| compound | symmetry | case | method | result |
|---|---|---|---|---|
| Cs3PtO4 | I4/mmm | N substituting for O, 1 in 16 | DFT (r2SCAN) | lattice parameter along the a axis 6.829 Å; lattice parameter c 7.796 Å; average distance from the dopant atom to the nearest neighboring atom 1.725 Å; relative change in mean atomic volume 0.465 % |
| 1T-SiTe2 | P-3m1 | - | r2SCAN+D3(BJ) | lattice parameter along the a axis 3.777 Å; lattice parameter c 6.755 Å |
| monoclinic Bi3SeS3 | P21/m | point defect Sb_Se, 1 in 4 | DFT (PBEsol) | lattice parameter along the a axis 8.768 Å; lattice constant b 3.964 Å; lattice parameter c 11.45 Å; ⟨dNN⟩ (dopant site, 6-fold coordination) 3.070 Å; relative change in mean atomic volume 1.365 % |
| trigonal BaCa2P2 | P-3m1 | - | DFT (r2SCAN) | lattice parameter along the a axis 4.771 Å; lattice parameter c 7.852 Å; ρ_calc 2.997 g cm⁻³; average nearest-neighbor distance 2.982 Å; average distance d_avg from Ba to the 6 nearest atoms 3.422 Å |